Computed values

GaBF4 in Pnma, #62 by r²SCAN → static dielectric constant 18.6
chalcopyrite BeSnP2, holes by HSE06+SOC → Seebeck coefficient at 600 K (doping 1e+18 per cm³) 579 μV/K, Seebeck coefficient at 600 K (doping 1e+19 per cm³) 383 μV/K, Seebeck coefficient at 600 K (doping 1e+20 per cm³) 205 μV/K, Seebeck coefficient at 600 K (doping 1e+21 per cm³) 76 μV/K
YMnS3 in Pnma, #62 by r²SCAN (remark: may be too low, without LO-TO splitting) → highest phonon frequency 333 cm-1
SmH3 (samarium(III) hydride) in P-3c1, #165, mobile electrons by r2SCAN+SOC (remark: The undoped crystal's own electrons and holes change the coefficient by 10 μV/K or more up to 10¹⁸ per cm³ at 300 K, up to 10¹⁹ at 600 K and up to 10¹⁹ at 900 K, and the second set's often at heavier doping and lower temperature too. Those values, of which some even have their sign reversed, hang on the gap, and on giving electrons and holes the same relaxation time. r2SCAN usually makes a gap too narrow. In the DFT code and without spin-orbit coupling, HSE06 gives these bands a gap of 0.43 eV) → Seebeck coefficient at 600 K (doping 1e+18 per cm³) -1 μV/K, Seebeck coefficient at 600 K (doping 1e+19 per cm³) -179 μV/K, Seebeck coefficient at 600 K (doping 1e+20 per cm³) -115 μV/K